Simulation summary

According to DFT-r2SCAN, In1 Sb1 [Cmcm] has a first-shell Sb bond distance (max.) of 4.051 Å. At the DFT-r2SCAN level, Cs4Mg2Cd2Sb3As [Fmm2] (at 1.5 GPa) shows a first-shell Sb bond distance (max.) of 2.947 Å and a relative volume change of -6.098 %. At the DFT-HSE06 level, Ca2ZnNSb [P21/m] (+0.5% biaxial strain in the (100) plane) shows a first-shell Sb bond distance (max.) of 2.577 Å and an εzz (z normal to the (100) plane) of -0.341 %. According to DFT-HSE06, Al1 As3 Ga4 Sb2 [Imm2] (+1.5% equibiaxial strain in (100)) has a first-shell Sb bond distance (max.) of 2.642 Å and an εzz (z normal to the (100) plane) of -0.827 %.